Calculated properties

| Compound | Space group | Case | Functional | Remark | Result |
|---|---|---|---|---|---|
| wurtzite AlN | P63mc | Mg on Al's site next to a vacancy of N, in its lowest form at each charge | DFT-HSE06 | not checked against measurements | lowest eigenvalue of the elastic dipole tensor in charge state +2, with the Fermi level at the VBM (positive for lattice expansion) 8.9 eV; intermediate principal component of the defect elastic dipole in charge state +2, Fermi energy at the valence-band maximum, positive for a defect that expands the host 11.5 eV; elastic dipole tensor, max. principal value (q = +2, E_F at VBM, > 0 for expansion) 22.6 eV |
| cubic Y2O3 | - | Ga_{i}, at the global minimum of its migration energy profile | DFT-HSE06 | a rival form or path lies close; not checked against measurements | lowest eigenvalue of the elastic dipole tensor in charge state +1, with the Fermi level at the VBM (positive for lattice expansion) 6.2 eV; intermediate principal component of the defect elastic dipole in charge state +1, Fermi energy at the valence-band maximum, positive for a defect that expands the host 6.2 eV; elastic dipole tensor, max. principal value (q = +1, E_F at VBM, > 0 for expansion) 18.5 eV |
| Ge-I | - | Va_{Ge}, lowest-energy configuration for each charge state | DFT-r2SCAN | the spin is unsure | lowest eigenvalue of the elastic dipole tensor in charge state -2, with the Fermi level at the VBM (positive for lattice expansion) -10.3 eV; intermediate principal component of the defect elastic dipole in charge state -2, Fermi energy at the valence-band maximum, positive for a defect that expands the host -10.3 eV; elastic dipole tensor, max. principal value (q = -2, E_F at VBM, > 0 for expansion) -3.5 eV |
| monoclinic HfO2 | P21/c | Ta on Hf's site, in its lowest form at each charge | DFT-HSE06 | the supercell may bias an open shell's anisotropy; not checked against measurements | lowest eigenvalue of the elastic dipole tensor in charge state -1, with the Fermi level at the VBM (positive for lattice expansion) -2.1 eV; intermediate principal component of the defect elastic dipole in charge state -1, Fermi energy at the valence-band maximum, positive for a defect that expands the host -0.5 eV; elastic dipole tensor, max. principal value (q = -1, E_F at VBM, > 0 for expansion) 5.0 eV |
| α-quartz GeO2 | - | Cu_{i}, at the global minimum of its migration energy profile | DFT-r2SCAN | not checked against measurements | lowest eigenvalue of the elastic dipole tensor in charge state +1, with the Fermi level at the VBM (positive for lattice expansion) 1.0 eV; intermediate principal component of the defect elastic dipole in charge state +1, Fermi energy at the valence-band maximum, positive for a defect that expands the host 2.4 eV; elastic dipole tensor, max. principal value (q = +1, E_F at VBM, > 0 for expansion) 3.9 eV |
| cubic diamond (C) | - | F_{C}, lowest-energy configuration for each charge state | DD-r2SCAN | - | lowest eigenvalue of the elastic dipole tensor in charge state -1, with the Fermi level at the VBM (positive for lattice expansion) 15.8 eV; intermediate principal component of the defect elastic dipole in charge state -1, Fermi energy at the valence-band maximum, positive for a defect that expands the host 15.8 eV; elastic dipole tensor, max. principal value (q = -1, E_F at VBM, > 0 for expansion) 32.0 eV |
| wurtzite GaN | - | Va_{N}–Ge_{Ga} pair, lowest-energy configuration for each charge state | DFT-HSE06 | not checked against measurements | lowest eigenvalue of the elastic dipole tensor in charge state +1, with the Fermi level at the VBM (positive for lattice expansion) -3.9 eV; intermediate principal component of the defect elastic dipole in charge state +1, Fermi energy at the valence-band maximum, positive for a defect that expands the host -3.9 eV; elastic dipole tensor, max. principal value (q = +1, E_F at VBM, > 0 for expansion) 5.8 eV |
| β-Si3N4 | P6_3/m | Cd_{Si}, lowest-energy configuration for each charge state | DFT-HSE06 | not checked against measurements | lowest eigenvalue of the elastic dipole tensor in charge state -2, with the Fermi level at the VBM (positive for lattice expansion) 19.7 eV; intermediate principal component of the defect elastic dipole in charge state -2, Fermi energy at the valence-band maximum, positive for a defect that expands the host 28.5 eV; elastic dipole tensor, max. principal value (q = -2, E_F at VBM, > 0 for expansion) 29.3 eV |
| α-quartz SiO2 | P3_221 | Cr_{Si}, lowest-energy configuration for each charge state | DFT-r2SCAN | the supercell may bias an open shell's anisotropy; not checked against measurements | lowest eigenvalue of the elastic dipole tensor in charge state -1, with the Fermi level at the VBM (positive for lattice expansion) 1.6 eV; intermediate principal component of the defect elastic dipole in charge state -1, Fermi energy at the valence-band maximum, positive for a defect that expands the host 1.7 eV; elastic dipole tensor, max. principal value (q = -1, E_F at VBM, > 0 for expansion) 7.1 eV |
| L12 Al3Sc | - | Ta_{Al} | DFT-r2SCAN | not checked against measurements | minimum principal component of the elastic dipole tensor (positive = expansive) 2.4 eV; intermediate eigenvalue of the elastic dipole tensor (positive for lattice expansion) 2.4 eV; maximum eigenvalue of the elastic dipole tensor P_ij (positive = expansive) 7.5 eV |
| 3C-SiC | F-43m | B on C's site next to N on C's site, in its lowest form at each charge | DFT-HSE06 | not checked against measurements | P_min (q = 0), lowest principal value of the elastic dipole tensor P_ij (P > 0 for expansion) 2.9 eV; P_2 (q = 0), elastic dipole tensor eigenvalue with P_1 ≤ P_2 ≤ P_3 (positive for expansion) 3.1 eV; largest principal value of the elastic dipole tensor in charge state 0 (positive for lattice expansion) 3.6 eV |
| zincblende BN | - | Va_{N}, lowest-energy configuration for each charge state | DD-r2SCAN | not checked against measurements | lowest eigenvalue of the elastic dipole tensor in charge state -1, with the Fermi level at the VBM (positive for lattice expansion) -13.5 eV; intermediate principal component of the defect elastic dipole in charge state -1, Fermi energy at the valence-band maximum, positive for a defect that expands the host -13.5 eV; elastic dipole tensor, max. principal value (q = -1, E_F at VBM, > 0 for expansion) 20.1 eV |
| α-Al2O3 | R-3c | N on O's site next to interstitial H, in its lowest form at each charge | HSEsol | not checked against measurements | P_min (q = 0), lowest principal value of the elastic dipole tensor P_ij (P > 0 for expansion) 2.7 eV; P_2 (q = 0), elastic dipole tensor eigenvalue with P_1 ≤ P_2 ≤ P_3 (positive for expansion) 5.4 eV; largest principal value of the elastic dipole tensor in charge state 0 (positive for lattice expansion) 8.9 eV |
| cubic CaF2 | - | H_{i}–O_{F} pair, lowest-energy configuration for each charge state | DFT-r2SCAN | not checked against measurements | P_min (q = 0), lowest principal value of the elastic dipole tensor P_ij (P > 0 for expansion) 0.7 eV; P_2 (q = 0), elastic dipole tensor eigenvalue with P_1 ≤ P_2 ≤ P_3 (positive for expansion) 3.1 eV; largest principal value of the elastic dipole tensor in charge state 0 (positive for lattice expansion) 3.1 eV |
| hexagonal La2O3 | P-3m1 | F_{O}–Al_{La} pair, lowest-energy configuration for each charge state | DD-r2SCAN | the supercell may bias an open shell's anisotropy; unreliable, as a carrier is only weakly bound; not checked against measurements | P_min (q = 0), lowest principal value of the elastic dipole tensor P_ij (P > 0 for expansion) -8.8 eV; P_2 (q = 0), elastic dipole tensor eigenvalue with P_1 ≤ P_2 ≤ P_3 (positive for expansion) -6.5 eV; largest principal value of the elastic dipole tensor in charge state 0 (positive for lattice expansion) 1.3 eV |
| alpha-Ti | P6_3/mmc | Be_{Ti} | DFT-r2SCAN | the same calculation in PBEsol missed its lab check | minimum principal component of the elastic dipole tensor (positive = expansive) -6.2 eV; intermediate eigenvalue of the elastic dipole tensor (positive for lattice expansion) -6.1 eV; maximum eigenvalue of the elastic dipole tensor P_ij (positive = expansive) -6.1 eV |
| InGaZnO4 | P2/m | S_{i}, cation-ordered structure, lowest-energy configuration along the migration path | DFT-r2SCAN | a rival form or path lies close; not checked against measurements | P_min (q = 0), lowest principal value of the elastic dipole tensor P_ij (P > 0 for expansion) 18.6 eV; P_2 (q = 0), elastic dipole tensor eigenvalue with P_1 ≤ P_2 ≤ P_3 (positive for expansion) 19.9 eV; largest principal value of the elastic dipole tensor in charge state 0 (positive for lattice expansion) 34.0 eV |
| HfZrO4 | Pc | N on O's site next to Si on Hf's site, an ordered alloy, in its lowest form at each charge | DFT-r2SCAN | not checked against measurements | lowest eigenvalue of the elastic dipole tensor in charge state -1, with the Fermi level at the VBM (positive for lattice expansion) 8.6 eV; intermediate principal component of the defect elastic dipole in charge state -1, Fermi energy at the valence-band maximum, positive for a defect that expands the host 10.5 eV; elastic dipole tensor, max. principal value (q = -1, E_F at VBM, > 0 for expansion) 14.9 eV |
| rocksalt TiN | Fm-3m | Va_{Ti}–Pt_{Ti} pair, at the global minimum of its migration energy profile | DFT-PBEsol | not checked against measurements | minimum principal component of the elastic dipole tensor (positive = expansive) 5.6 eV; intermediate eigenvalue of the elastic dipole tensor (positive for lattice expansion) 9.5 eV; maximum eigenvalue of the elastic dipole tensor P_ij (positive = expansive) 11.7 eV |
| zircon (ZrSiO4) | - | Va_{Zr}–Va_{O} pair, lowest-energy configuration for each charge state | DFT-r2SCAN | not checked against measurements | lowest eigenvalue of the elastic dipole tensor in charge state -2, with the Fermi level at the VBM (positive for lattice expansion) 7.1 eV; intermediate principal component of the defect elastic dipole in charge state -2, Fermi energy at the valence-band maximum, positive for a defect that expands the host 10.1 eV; elastic dipole tensor, max. principal value (q = -2, E_F at VBM, > 0 for expansion) 23.7 eV |
| diamond cubic Si | - | Ca_{i}, lowest-energy configuration for each charge state | DD-r2SCAN | the spin is unsure | P_min (q = 0), lowest principal value of the elastic dipole tensor P_ij (P > 0 for expansion) 11.2 eV; P_2 (q = 0), elastic dipole tensor eigenvalue with P_1 ≤ P_2 ≤ P_3 (positive for expansion) 11.2 eV; largest principal value of the elastic dipole tensor in charge state 0 (positive for lattice expansion) 12.4 eV |
| WC-type TaN | - | Fe_{Ta} | DFT-PBEsol | not checked against measurements | minimum principal component of the elastic dipole tensor (positive = expansive) -12.7 eV; intermediate eigenvalue of the elastic dipole tensor (positive for lattice expansion) -4.9 eV; maximum eigenvalue of the elastic dipole tensor P_ij (positive = expansive) -4.9 eV |
| zincblende SiGe | - | B_{i}, atomically ordered alloy, minimum-energy site along the migration pathway | DFT-HSE06 | a rival form or path lies close; not checked against measurements | lowest eigenvalue of the elastic dipole tensor in charge state +1, with the Fermi level at the VBM (positive for lattice expansion) 1.3 eV; intermediate principal component of the defect elastic dipole in charge state +1, Fermi energy at the valence-band maximum, positive for a defect that expands the host 7.9 eV; elastic dipole tensor, max. principal value (q = +1, E_F at VBM, > 0 for expansion) 15.4 eV |
| hcp Ru | P6_3/mmc | Va_{Ru}–Cr_{Ru} pair, at the global minimum of its migration energy profile | DFT-r2SCAN | a rival form or path lies close; the same calculation in PBEsol missed its lab check | minimum principal component of the elastic dipole tensor (positive = expansive) -10.7 eV; intermediate eigenvalue of the elastic dipole tensor (positive for lattice expansion) -10.5 eV; maximum eigenvalue of the elastic dipole tensor P_ij (positive = expansive) -10.4 eV |